Calculated properties

substitutionally W-doped MgZnO2 (Pmc21, 12.5% of Mg sites, 2.6×10²¹ cm⁻³), ordered alloy phase, periodic dopants in the neutral charge state, undoped r2SCAN lattice vectors, spin-orbit effects omitted | TASK on r²SCAN geometries (remark: not checked against measurements; the host is distorted throughout the cell) | calculated average energy of the spin-majority W d gap state, referenced to the valence-band maximum 2.53 eV | calculated lower band edge of the majority-channel W d gap level with respect to the VBM 2.42 eV | calculated maximum energy of the majority-spin W d-derived gap states above the VBM 2.70 eV | filling of the majority-spin W d level in the gap 100 % | W contribution to the W d level within the band gap, majority-spin channel 69 %
the aqueous cleavage of the Si-O bond of Si(NH2)2(OH)-OSiH3 (a cluster model of silicon oxynitride) by F⁻ with NH4⁺, 3 further explicit waters, etchant at 1 mol/L, its parts already together, associative path | ωB97M-V/SMD//B3LYP-D4 (remark: this method missed its lab check) | electronic energy change on forming the reactant complex from the isolated reactants -52.7 kJ/mol | electronic energy of TS1 (Si–O bond formation and H transfer) relative to the separated reactants 3.3 kJ/mol | ΔE_elec of the first intermediate (adduct) vs. separated reactants -72.1 kJ/mol | ΔE(TS2, H transfer) relative to separated reactants -40.5 kJ/mol | electronic energy of the addition intermediate Int2 relative to the separated-reactant asymptote -81.7 kJ/mol | electronic energy at the third saddle point (forming Si···F bond) with the separated reactants taken as zero -49.9 kJ/mol
tetragonal lead titanate (P4mm), iridium-on-titanium substitution (Ir_Ti) | DD-RSH-CAM | zero-phonon line for electron capture in charge state 0 2.29 eV | dFC (electron capture, initial charge state 0) 0.92 eV | average vibrational quantum for electron capture by a centre of charge 0 72 meV | configuration-coordinate crossing-point barrier for electron capture by the 0 charge state 0.51 eV | luminescence band maximum for radiative capture of an electron by the defect with charge 0 1.37 eV | full width at half maximum of the emission band at 300 K for electron capture at charge 0 0.65 eV
Ge(100)-(2×1) with 0.5 ML OH and 0.5 ML H (one of each on every dimer, OH all on one side of the row), those unreacted O-H bonds that were held in place (2 per cell) around the step O-H* + Hf(NMe2)4 → O-Hf(NMe2)3* + HNMe2, A_cell = 1.3 nm² | finite-field PBEsol (remark: not checked against measurements; another conformer than in r2SCAN+rVV10; the product may have lower forms; each bond is taken as a local mode) | total integrated IR intensity of their stretching bands after the step (out-of-plane polarization) 14 km/mol
titanium nitride (Fm-3m), fully relaxed (111)[11-2] shear deformation | r²SCAN | strain along the plane normal under 1.4% shear 0.0 % | strain along the plane normal under 3.5% shear 0.1 % | strain along the plane normal under 7% shear 0.5 % | strain along the plane normal under 10.5% shear 1.1 % | strain along the plane normal under 14% shear 1.8 %
Si(100)-(2×1), with one F on each dimer atom, etch step (*Si)SnF3 → *SiF + SnF2(g) (SnF2 leaving; once the site has reacted with 2 F2; Sn in place of the reacting Si atom), 1.18 nm² cell | HSE06-D3(BJ)//r²SCAN+rVV10 (remark: its k-points omit Γ, so the gap may be too wide; may include the relief of strain in an etched pit) | calculated band gap Eg of the thin slab after reaction (surface states included, any gas-phase product removed) 2.03 eV | position of the slab's highest occupied electronic level after the step and loss of any gaseous product (vacuum level set to zero) -7.21 eV | bottom of the slab's unoccupied states relative to vacuum at the end of the step, with any evolved gas removed -5.18 eV
amorphous oxide of Ga and Zn in the atomic ratio 5:1, Ga atom (with a share of the trapped electrons; neighbours O at 1.86, 1.91 and 1.93 Å; nearest metal Ga at 2.54 Å; 3.04 Å from the defect) at interstitial H (charge -1; as a hydroxyl; nearest metals Ga at 2.3 Å, Ga at 2.3 Å, Zn at 3.0 Å, Ga at 3.0 Å and Ga at 3.1 Å) | HSE06 ΔSCF on r²SCAN geometries (remark: not checked against measurements; a learned potential made the glass; the structure isn't a minimum in HSE06; metals trap two of the electrons; without the cell's charged background, about 0.2 eV higher per unit of positive charge) | Ga 2p core-level shift (CLS) from the mean Ga binding energy in the pristine film -0.57 eV
thermal MoCl4–NH3 ALD cycle for Mo2N on the Mo/N-terminated (001) face of β-Mo2N, doses: 10 Pa for 2 s then 100 Pa for 10 s, with 5 s purges | a mean-field microkinetic model on rev-vdW-DF2 (worse than guessing on published processes) (remark: this model missed its lab check; the model lacks some of a nitride's states, so a lack of growth may be false; saturation is unsure, as dense layers rebuild the surface; no growth of Mo2N; that may be false, as this functional puts deposition too far uphill) | net Mo loading per cycle at T = 100 °C 0.00 atoms/nm² | net N loading per cycle at T = 100 °C 0.00 atoms/nm² | net Mo loading per cycle at T = 200 °C 0.00 atoms/nm² | net N loading per cycle at T = 200 °C 0.00 atoms/nm² | net Mo loading per cycle at T = 300 °C 0.00 atoms/nm² | net N loading per cycle at T = 300 °C 0.00 atoms/nm²